Computed values

Al3Li [Pm-3m], randomly placed Li atoms on Al sites, 5.8 per 100 lattice sites, or 8% of the Al sites | PBEsol | typical nearest-neighbor distance d(Li–Li) 2.83 Å | typical nearest-neighbor distance from Li to Al 2.81 Å | typical nearest-neighbor distance d(Al–Al) 2.81 Å